Calculated properties

1. Ca3CdO4 (calcium cadmium oxide) (space group Cmmm), -1.5% uniaxial strain along [100], other dimensions held: GW (G₀W₀@PBEsol) computed Eg (direct) 4.542 eV
2. ordered Ge0.25Si0.75 (space group R3m), -0.75% biaxial strain in the (0001) plane: SevenNet-l3i5 (machine-learned potential) lowest q = 0 optical phonon frequency ν_opt (minus sign if imaginary) 110.3 cm⁻¹
3. Lu2AgTl intermetallic (space group Fm-3m), at 6 GPa: PET-MAD-S 1.6 (machine-learned potential) (remark: without LO-TO splitting) highest-frequency Γ mode without LO–TO splitting 119 cm⁻¹
4. ordered Mg0.25Cd0.25Zn0.5O (space group P3m1), +2% uniaxial strain along [11-20]: HSE06@PBE computed Eg (direct) 1.910 eV
5. SnGeRhVTe6, sheet, +2.4% biaxial strain in its plane: HSE06 hybrid DFT computed Eg 1.16 eV
6. HfSSe (space group P3m1), -1% biaxial strain in the (0001) plane: DFT-LDA cell volume per atom 21.3 Å³ per atom
7. ZrGeO4 (space group I-4m2), at 6 GPa: r2SCAN meta-GGA mh* (harmonic average over directions) 4.571 m₀
8. ordered Sn0.5Ge0.25Si0.25O2 (space group I-4): SevenNet-l3i5+D3(BJ) (machine-learned potential) (remark: without LO-TO splitting) highest-frequency Γ mode without LO–TO splitting 844 cm⁻¹